First-principles data

Formula & Case & Theory & Remark & Result \\
\hline
m-phase HfO₂(001) on an amorphous SiO₂ layer & O atom (bonded to 2 Si at 1.62 to 1.64 Å with an angle of 135°; 5.5 Å from the defect's centre; 3.7 Å into the amorphous SiO2 from the interface) at an O vacancy (charge -1; spin moment 1 μB; 0.5 Å into the monoclinic HfO2 from the interface) in a stack & PBEsol ΔSCF on HSE06 geometries & atoms' shifts narrowly missed their lab check; one small model of the interface; includes this model's interface dipole & O 1s ΔBE, initial-state part (ref. mean line inside defect-free m-HfO₂) -0.23 eV; core-hole screening contribution to the O 1s binding energy shift, referenced to the average over interior sites of defect-free m-HfO₂ 1.52 eV \\
tetragonal (P42/nmc) Hf0.5Zr0.5O2 with Cd on 6.25% of the cation sites and compensating vacancies on 3.12% of the O sites & stress-free, one quasi-random Hf15Zr15Cd2O62 cell & HSE06 on r2SCAN+rVV10 geometries & the same calculation in r2SCAN+rVV10 missed its lab check; the tetragonal cell is distorted, and is tetragonal only on average & energy relative to the polar orthorhombic Pca2_1 phase -5.7 meV per formula unit \\
an interstitial O2 molecule in amorphous In-Ga-Zn oxide (In:Ga:Zn = 5:1:6) & charge -2, as a peroxide ion, with O bonded to Zn at 2.03 Å, In at 2.33 Å, and O bonded to Zn at 2.05 Å, In at 2.30 Å, In at 2.39 Å & r2SCAN meta-GGA & a learned potential made the glass & oxygen–oxygen bond length 1.491 Å; highest harmonic frequency from a partial Hessian of the defect atoms only 854 cm^-1; mean Bader charge on those oxygen atoms -0.71 e \\
gaseous InH(OMe)2 & name: hydridodimethoxoindium & ωB97M-V without VV10//ωB97X-D3(BJ) & not checked against measurements & α_iso (static, electronic) 10.4 Å^3 \\